Within B1WC, Ca2VInAl2S8 (space group P-42m) is found to have a maximum spin magnetic moment on a single atom of 1.892 Bohr magnetons.
WSn2S4Se2 (space group P1, No. 1) (P1-type ordering) was studied in r²SCAN+rVV10, where its total energy with respect to the C2/m-ordered phase equals -74.96 meV per atom.
MnBPb (space group P21/m, No. 11) was studied in DFT (r2SCAN), where its density equals 8.428 g/cm^3, its average nearest-neighbor distance equals 2.305 angstrom, its a-axis lattice constant equals 5.684 angstrom, its b equals 3.065 angstrom, its c-axis lattice parameter equals 6.282 angstrom and its ∠(a, c) of the conventional cell equals 100.6 degrees.
Within DFT-PBEsol, Na3Ba3Sb2Bi (space group P-62m, No. 189) (under +2.4% shear between [11-20] and [0001]) is found to have an average electron effective mass of 0.17 m_0.
Kr (space group P63/mmc, No. 194) was studied in HSE06+BSE, where its binding energy Eb of the lowest-energy direct exciton equals 2.017 eV, its lowest bright exciton energy equals 6.630 eV and its n at 589 nm including e–h interaction equals 1.463. In experiments on Kr (fcc, Fm-3m), the exciton binding energy is 1.53 eV (Wannier series Rydberg from n>1 states; n=1 exciton deviates, exciton series spectra). In experiments on Kr (solid, Fm-3m), the refractive index is 1.367 (at 589 nm, 67 K).
Within DFT (r2SCAN), SnSi5C6 (space group R3, No. 146) (-3% strain applied along the [0001] axis) is found to have an average transverse strain of 0.325 %.
C5FeSe5 (space group C2/c, No. 15) was studied in rVV10, where its cell volume per atom equals 24 Å³ per atom.
Lu2Pt3Pd3 (space group Pmmm, No. 47) was studied in TM, where its R(589 nm) equals 51.17 %, its optical constant n at 589 nm equals 4.922, its k (589 nm) equals 2.290, its optical constant n at 193 nm equals 1.244 and its k (193 nm) equals 1.936.
Within SevenNet-0 (machine-learned potential), Ba3Sr3Pb2SbGe3 (space group C2, No. 5) is found to have a cell volume per atom of 36 Å³ per atom.
Within r²SCAN+SOC, macedonite (PbTiO3) (under +0.75% shear between [110] and [001]) (remark: doubtful) is found to have an average electron effective mass of 1.04 m_0.
C5Cl3MnO5Sn (space group P21/c) was studied in HSEsol, where its average electron effective mass equals 1.65 m_0.
YSc2In2N5 (space group I4/mmm) was studied in PET-OMat-S (machine-learned potential), where its K0 equals 164 GPa.